Formula & Symmetry & System & Theory & Remark & Surface energy [J/m²] \\
\hline
Al5As2Sb3 & R3m & (11-20) surface, 6.3 Å film & PBEsol & - & 0.67 \\
hexagonal SnAuSc(10$\bar{1}$0) & P6$_{3}$mc & 11.8 Å thin film & AM05 & doubtful: it includes the strain energy of another functional's geometry & 1.50 \\
Nb2Se & C2/m & (100) surface, 20.8 Å film & vdW-DF-cx & doubtful: it includes the strain energy of another functional's geometry & 1.20 \\
triclinic H$_{2}$InPO$_{5}$(0 0 1) & P$\bar{1}$ & 13.0 Å thin film & HSE06 & - & 0.27 \\
Sc2Se3 & Fddd & (001) surface, 17.1 Å film & PET-MAD-S 1.6 (machine-learned potential) & - & 0.51 \\
orthorhombic Mn$_{6}$V$_{5}$Ge(0 1 0) & Cmmm & 6.0 Å thin film & PET-OMat-S (machine-learned potential) & - & 3.02 \\
scheelite-type scandium vanadate(0 0 1) & I4$_{1}$/a & 10.6 Å thin film & r²SCAN & - & 0.70 \\
hexagonal NaRb$_{2}$P(10$\bar{1}$0) & P6$_{3}$/mmc & 18.2 Å thin film & PBEsol+D3 & doubtful: it includes the strain energy of another functional's geometry & 0.56 \\